Simulation summary

crystal & space group & system & functional & remark & result \\
\hline
trigonal GaZnNi4Hf2 & P-3m1 & +1.6% [1-100] uniaxial strain, lateral dimensions fixed & PET-OMat-S (machine-learned potential) & - & energy relative to the unstrained cell 2.719 meV/atom; uniaxial stress, positive in tension 3.708 GPa \\
monoclinic C4H10N4O2 & P21/c & [010], [001] shear strain component = +3.6% & rVV10 & - & energy relative to the unstrained cell 0.295 meV/atom; shear stress 0.324 GPa \\
trigonal Zn3Hg3Se4Te2 & P3m1 & +2% (0001) biaxial strain & PBEsol & - & energy relative to the unstrained cell 5.349 meV/atom; mean in-plane stress, positive in tension 1.695 GPa \\
tetragonal PdCo4Sc5 & P4/mmm & -2% (001) biaxial strain & N12 & doubtful & energy relative to the unstrained cell 8.508 meV/atom \\
La2AgAs2O & C2/m & +1.6% uniaxial strain along [001], other dimensions held & r²SCAN & - & energy relative to the unstrained cell 1.444 meV/atom; uniaxial stress, positive in tension 1.405 GPa \\
Ta3N5 & Cmcm & +3% uniaxial strain along [100], other dimensions held & PBEsol & - & energy relative to the unstrained cell 13.97 meV/atom; uniaxial stress, positive in tension 11.73 GPa \\
rhombohedral CrB2 (chromium diboride) & R-3m & +2.4% (10-10) biaxial strain & SevenNet-0 (machine-learned potential) & - & energy relative to the unstrained cell 10.50 meV/atom; mean in-plane stress, positive in tension 9.166 GPa \\
rhombohedral Nb2CSe2 & R-3m & -2% (0001) biaxial strain & r2SCAN+D3(BJ) & - & energy relative to the unstrained cell 13.33 meV/atom; mean in-plane stress, positive in tension -6.257 GPa \\